Compound	Space group	System	Functional	Remark	Result
Fe2TiScO6	R3	-	DFT (PBE)	not the ground state; doubtful	near-Fermi-level density of states (DOS, window half-width ≈ 0.4 eV) 0.397 states/eV per atom; spin polarisation near the Fermi level -92.55 %
PbHg3S4	Pm-3m	-	SCAN	-	near-Fermi-level density of states (DOS, window half-width ≈ 0.4 eV) 0.223 states/eV per atom
FeLiP	P4/nmm	Cu_{Fe}, 1 in 8	DFT (r2SCAN)	-	near-Fermi-level density of states (DOS, window half-width ≈ 0.4 eV) 0.350 states/eV per atom
IrRhCu6	P-6m2	neutral Rh-on-Cu antisite (site 1 of 2), 24-atom cell	DFT (r2SCAN)	-	near-Fermi-level density of states (DOS, window half-width ≈ 0.4 eV) 0.841 states/eV per atom